Within BLYP, MgCdZn2Se4 [P-42m] (remark: doubtful: it includes the strain energy of another functional's geometry) is found to have a formation energy per atom of -0.9 eV/atom.

Ba2Sr2SbBr5 [Immm] was studied in r2SCAN+D3(BJ)-ATM, where its formation energy per atom equals -2.3 eV/atom.

Within r²SCAN, Li9NS3 [Pm-3m, cubic] is found to have a formation energy per atom of -1.2 eV/atom.

Within PBEsol, Ti2CN4 [P-3m1, trigonal] is found to have a formation energy per atom of -1.0 eV/atom.

Within HSE06, Sn4Mn4InLi3 [I4mm, tetragonal] is found to have a formation energy per atom of -0.1 eV/atom.

Within r²SCAN, Al3Cu2Y [P6/mmm, hexagonal] is found to have a formation energy per atom of -0.5 eV/atom.

Within r2SCAN+SOC, Na3H2F [Immm, orthorhombic] is found to have a formation energy per atom of -1.2 eV/atom.

Within HSE06, TiHf2N [P63/mmc, hexagonal] is found to have a formation energy per atom of -0.9 eV/atom.

CsAu3Se2 [P-3m1] was studied in PBEsol, where its formation energy per atom equals -0.4 eV/atom.

Within r2SCAN-L, ScV2B6 [P6/mmm] is found to have a formation energy per atom of -0.8 eV/atom.

Within WC, Al2VTi3C2 [P3m1, trigonal] (remark: doubtful: it includes the strain energy of another functional's geometry) is found to have a formation energy per atom of -0.7 eV/atom.

Within PET-MAD-S 1.6 (machine-learned potential), AgCuAu2Sc2 [I4/mmm, tetragonal] is found to have a formation energy per atom of -0.6 eV/atom.

PdTiP [P-62m, hexagonal] was studied in PET-OMat-S (machine-learned potential), where its formation energy per atom equals -0.9 eV/atom.

Al2GaTi3 [Cmmm, orthorhombic] was studied in PET-OMAD-S (machine-learned potential), where its formation energy per atom equals -0.4 eV/atom.

PtPdH6 [R-3, rhombohedral] was studied in SevenNet-l3i5 (machine-learned potential), where its formation energy per atom equals 0.1 eV/atom.

Within TM, HgCd6Se3Te4 [R3m, rhombohedral] (remark: doubtful: it includes the strain energy of another functional's geometry) is found to have a formation energy per atom of -0.4 eV/atom.

β-Cu2HgI4 [I-42m] was studied in rMS-RPBEl, where its formation energy per atom equals -0.2 eV/atom.

Within LDA, RuScSr2O6 [Fm-3m, cubic] (remark: not the ground state; doubtful) is found to have a formation energy per atom of -2.9 eV/atom.

Ti3MoAl2C2 [P3m1] was studied in PBEsol, where its formation energy per atom equals -0.7 eV/atom.

Within BEEF-vdW, Zn3CdS3Te [P3m1, trigonal] is found to have a formation energy per atom of -0.7 eV/atom.

CdZn2Se2S [Cc] was studied in PET-MAD-S 1.6 (machine-learned potential), where its formation energy per atom equals -0.9 eV/atom.

Within PBEsol, Ca2Ta2O7 [C2/m] is found to have a formation energy per atom of -3.1 eV/atom.

V2HfN [P4/nmm, tetragonal] was studied in MACE-MPA-0 (machine-learned potential), where its formation energy per atom equals -0.9 eV/atom.

Within HSE06, foordite Nb2SnO6 is found to have a formation energy per atom of -2.4 eV/atom.